Calculated properties

formula & case & functional & remark & Ge-H distance of the newly formed bond in the product [angstrom] \\
\hline
Si0.5Ge0.5(100)-(2×1) with one H per dimer atom & etch step H(g) → H (on its neighbour Ge), with the surface's Ge-Ge parted (the first reaction of H• near the Si-Ge back bond of (*Ge)(*Si)SiH2; once the site has reacted with 1 H2), at a site where one Ge atom starts bonded to Si at 2.39, Ge at 2.43, Ge at 2.44, Ge at 2.45 Å, 1.22 nm² cell & r2SCAN+rVV10 & one random arrangement of the alloy & 1.56 \\